Calculations on Co3Si5P (P-3m1) with r²SCAN (remark: the crystal is unstable) yield an energy given off on taking up solid Cu of 0.08 eV per Cu atom. With r²SCAN, we obtain for YCoSi (Pnma, #62) (remark: the crystal is unstable) an energy given off on taking up solid Cu of 0.20 eV per Cu atom. With r²SCAN, we obtain for TiO2(B) (C2/m) an energy given off on taking up solid Cu of 0.00 eV per Cu atom and a mass that the first step takes up as Cu of 0.0 %. Calculations on Ga2Ti7O6 (C2/m) with r²SCAN yield an energy given off on taking up solid Cu of 0.00 eV per Cu atom and a mass that the first step takes up as Cu of 0.0 %.